Q: What does r2SCAN meta-GGA give for a (010)-oriented film of Al2Ga3NP4 (around 8 Å in thickness, indices relative to the ordered structure's axes)?
A: The CBM depth below vacuum is 4.0 eV.

Task: estimate the GAM result for a sheet of WTe2 [P-6m2] (1 layer).
Answer: theoretical lowest direct band-gap energy E_dir 1.099 eV

Task: estimate the DFT (PBEsol) result for a Rh2MnSc(110) slab [Fm-3m] (4.4 Å thick film).
Answer: average distance from each atom to its closest neighbor 2.560 Å, z_max − z_min of the slab's atomic positions 2.586 Å and smallest interatomic separation 2.553 Å

Task: estimate the r2SCAN meta-GGA result for Ga4In2PAs5 [Cm].
Answer: unit-cell parameter a 13.53 Å, lattice parameter b 4.083 Å and unit cell dimension c 11.60 Å

Q: What does HISS give for Pd substituting for Ni (11-fold site) in ZnNi2Y [Pmma] (12.5% Pd-doped)?
A: The mean density of states in a window of roughly ±0.4 eV centred on EF is 0.465 states/eV per atom.

Q: What does r2SCAN+SOC give for Ga substituting for Ta in theta-tantalum nitride [P-6m2] (1 out of 18)?
A: The substitution energy is 4.6 eV.

Task: estimate the DFT (PBEsol) result for a neutral In vacancy (site 1 of 2) in In3Pd12Co [P4/mmm] (supercell of 32 atoms).
Answer: mean density of states in a window of roughly ±0.4 eV centred on EF 1.018 states/eV per atom, near-EF spin polarization -18.29 %, net spin magnetisation per cell 5.879 Bohr magnetons and maximum local spin moment 2.081 Bohr magnetons

Task: estimate the HSE06 hybrid DFT result for a NiIrScY(110) slab [F-43m] (9.2 Å thick film).
Answer: mean density of states in a window of roughly ±0.2 eV centred on EF 0.435 states/eV per atom

Q: What does r2SCAN meta-GGA give for Mo3WN2 [P-4m2]?
A: The unit-cell parameter a is 4.258 Å and the unit cell dimension c is 7.932 Å.

Task: estimate the HSEsol result for the (10-10) surface of Ti3W3Al2 [R32] (6.1 Å film) (remark: doubtful: it includes the strain energy of another functional's geometry).
Answer: surface energy per unit area 2.6 J/m^2

Task: estimate the DFT-LDA result for a BiLi9Sb2(001) slab [Immm] (6.9 Å thick film).
Answer: theoretical lowest direct band-gap energy E_dir 0.475 eV

Task: estimate the PET-OMAD-S (machine-learned potential) result for Ag4Mg2Sr [I4/mmm] (remark: without LO-TO splitting).
Answer: top zone-centre optical mode 351 cm⁻¹

Task: estimate the SOGGA11 result for Fe substituting for Be in beta-beryllium oxide (1 out of 16).
Answer: strong-absorption onset (α = 10 μm⁻¹) 5.498 eV, R at 589 nm 7.855 %, n(589 nm) 1.779, absorption index k at 589 nm 0.000, n(193 nm) 1.889 and absorption index k at 193 nm 0.189

Task: estimate the r2SCAN meta-GGA result for Pd5PtP [P4/mmm].
Answer: theoretical energy band gap 0.0 eV

Task: estimate the r2SCAN meta-GGA result for the (11-20) surface of CaAl2Si2-type BaMg2As2 [P-3m1] (11.2 Å film).
Answer: surface energy per unit area 0.8 J/m^2

Q: What does TM give for Li substituting for Nb (3-fold site) in AlNb4C3 [P63/mmc] (4.17% Li-doped)?
A: The mean density of states in a window of roughly ±0.4 eV centred on EF is 0.291 states/eV per atom.

Task: estimate the HSE06 hybrid DFT result for neutral antisite P on the As sublattice (next to 3 Ga and 1 In) in Ga2InPAs2 [Cm] (supercell of 36 atoms).
Answer: theoretical largest spacing between adjacent energy levels near the Fermi level 1.217 eV and theoretical occupied-unoccupied gap 1.217 eV

Q: What does PET-OMat-S (machine-learned potential) give for Al2BaS2Se2 [Cccm]?
A: The formation energy from the elements is -1.4 eV atom⁻¹.

Q: What does r2SCAN+rVV10 give for the (11-20) surface of CsMnVCl6 [P312] (12.6 Å film)?
A: The ionization energy is 6.2 eV.

Task: estimate the DFT (PBEsol) result for a neutral O vacancy (next to 2 Sn and 1 Zr) in Sn2ZrHfO8 [Pm] (24-atom host supercell, chemical potentials taken from the elemental phases).
Answer: energy of formation 3.8 eV

Q: What does N12 give for Zr substituting for Ca in Ca2PtZn3Ga4 [P-4m2] (1 in 8) (remark: doubtful: it includes the strain energy of another functional's geometry)?
A: The substitution energy is 0.1 eV.

Q: What does DFT (PBEsol) give for Na3VBr6 [C2]?
A: The formation energy from the elements is -1.4 eV atom⁻¹.

Q: What does DFT (PBEsol) give for AlCoRh2 [P3m1]?
A: The cell volume per atom is 13 Å3/atom.

Q: What does BEEF-vdW give for Bi substituting for Ag in phi-In2Ag [I4/mcm] (1 out of 8)?
A: The substitution energy is 0.6 eV.